formula & symmetry & case & functional & remark & result \\
\hline
Zr$_{2}$Ni$_{2}$Sn & P4$_{2}$/mnm & neutral tin vacancy, 40-atom host supercell & r²SCAN & - & electronic density of states near the Fermi level (within about 0.4 eV) 0.604 states/eV per atom \\
Hf$_{3}$Pb & P6$_{3}$/mmc & - & PBEsol & - & electronic density of states near the Fermi level (within about 0.4 eV) 0.879 states/eV per atom \\
Zr$_{3}$Ti$_{3}$Sn$_{2}$Pb & P$\bar{6}$2m & - & HSE03+SOC & - & electronic density of states near the Fermi level (within about 0.4 eV) 0.551 states/eV per atom \\
NbVGe2Sb2 & No. 99 & - & r2SCAN+SOC & - & electronic density of states near the Fermi level (within about 0.4 eV) 0.279 states/eV per atom \\
Pd$_{3}$In & Pm$\bar{3}$m & rhenium dopant on a palladium site, site fraction 1/24 & SOGGA & - & electronic density of states near the Fermi level (within about 0.4 eV) 0.705 states/eV per atom \\
MnAu$_{5}$In & P4/mmm & magnesium dopant on an indium site, site fraction 1/4 & PBEsol & - & electronic density of states near the Fermi level (within about 0.4 eV) 0.432 states/eV per atom; spin polarisation near the Fermi level -24.62 %; cell spin magnetic moment 17.35 μ_B; max. atomic spin moment m$_{s}$ 4.106 μ_B \\
cubic Laves phase TaCr$_{2}$ & - & niobium dopant on a chromium site, site fraction 1/16 & r2SCAN-L & - & electronic density of states near the Fermi level (within about 0.4 eV) 0.961 states/eV per atom \\
SnTeS & P4$_{2}$mc & - & rVV10 & - & electronic density of states near the Fermi level (within about 0.4 eV) 0.375 states/eV per atom; shear modulus (VRH average) 7.21 GPa; Young's modulus (Voigt–Reuss–Hill average) 19.94 GPa; E$_{mix}$ (ref. SnS$_{2}$ and SnTe$_{2}$, both P42/nmc) 57.49 meV/atom; ν$_{H}$ 0.383 \\
La$_{4}$AgZn$_{3}$ & P4/mmm & palladium dopant on a silver site, site fraction 1/4 & WC & - & electronic density of states near the Fermi level (within about 0.4 eV) 0.955 states/eV per atom \\
TaNbCo$_{2}$Cu$_{2}$ & Cm & neutral antisite cobalt on the niobium sublattice (next to 3 Co, 9 Cu, 1 Nb and 3 Ta), 36-atom host supercell & HSE06 & - & electronic density of states near the Fermi level (within about 0.4 eV) 0.646 states/eV per atom \\
Ag$_{12}$Al$_{5}$Ga & P$\bar{6}$2m & - & HSE12s & - & electronic density of states near the Fermi level (within about 0.4 eV) 0.246 states/eV per atom \\
Ta4W3 & R-3m & V substituting for Ta (next to 5 Ta and 3 W), 1 in 16 & r2SCAN+SOC & - & electronic density of states near the Fermi level (within about 0.4 eV) 0.836 states/eV per atom \\
TaMnB$_{4}$ & P6/mmm & neutral boron vacancy, 48-atom host supercell & LDA & - & electronic density of states near the Fermi level (within about 0.4 eV) 0.322 states/eV per atom; spin polarisation near the Fermi level -6.70 %; max. atomic spin moment m$_{s}$ 2.213 μ_B \\
Ni$_{4}$Pt$_{4}$Cu & I4/mmm & - & PBEsol & - & electronic density of states near the Fermi level (within about 0.4 eV) 1.445 states/eV per atom; spin polarisation near the Fermi level -43.46 %; max. atomic spin moment m$_{s}$ 0.705 μ_B; E$_{mix}$ (ref. Ni$_{8}$Cu and Pt$_{8}$Cu, both I4/mmm) -12.99 meV/atom \\
HfPd9Zn2 & P4/mmm & Ag substituting for Pd (site 2 of 4), 1 in 36 & HSE12s & - & electronic density of states near the Fermi level (within about 0.4 eV) 0.535 states/eV per atom \\
Zr$_{2}$Ti$_{2}$VN$_{5}$ & R$\bar{3}$m & tin dopant on a zirconium site, site fraction 1/8 & PBEsol & doubtful: the cells may differ in a second way, such as a distortion that only some of them made, so their differences needn't come from the stated change & electronic density of states near the Fermi level (within about 0.4 eV) 0.449 states/eV per atom \\
Ba8Bi5Te & I-4 & P substituting for Bi (site 2 of 2), 1 in 10 & r²SCAN & - & electronic density of states near the Fermi level (within about 0.4 eV) 0.687 states/eV per atom \\
ZrNi$_{3}$Ge$_{2}$Si$_{2}$ & Pm & neutral silicon vacancy (10-fold site), 32-atom host supercell & MGGAC & doubtful: a label or description may not fit the structure that was computed & electronic density of states near the Fermi level (within about 0.4 eV) 0.456 states/eV per atom \\
HfAg$_{3}$S$_{4}$ & P$\bar{4}$3m & zirconium dopant on a hafnium site, site fraction 1/4 & OFR2 & - & electronic density of states near the Fermi level (within about 0.4 eV) 0.706 states/eV per atom \\
La$_{2}$Lu$_{4}$IrTe$_{2}$ & Amm2 & - & r²SCAN & - & electronic density of states near the Fermi level (within about 0.4 eV) 0.790 states/eV per atom; Γ-point frequency of the computational cell's topmost phonon branch 146.2 cm⁻¹ \\
Mg$_{3}$Y$_{3}$IrAgCu & P3 & neutral antisite silver on the magnesium sublattice, 27-atom host supercell & rev-vdW-DF2 & - & electronic density of states near the Fermi level (within about 0.4 eV) 0.729 states/eV per atom \\
Mg$_{2}$LaPt$_{2}$ & P4/mmm & neutral antisite platinum on the lanthanum sublattice, 30-atom host supercell & r²SCAN & - & electronic density of states near the Fermi level (within about 0.4 eV) 0.437 states/eV per atom \\
Cu$_{6}$Hf$_{2}$ZrAs$_{6}$ & P$\bar{3}$1m & - & SG4 & - & electronic density of states near the Fermi level (within about 0.4 eV) 0.208 states/eV per atom \\
CrCo2Ga & Fm-3m & Ge substituting for Ga, 1 in 8 & PBEsol & - & electronic density of states near the Fermi level (within about 0.4 eV) 0.932 states/eV per atom; spin polarisation near the Fermi level 83.10 %; cell spin magnetic moment 25.06 μ_B; max. atomic spin moment m$_{s}$ 1.596 μ_B \\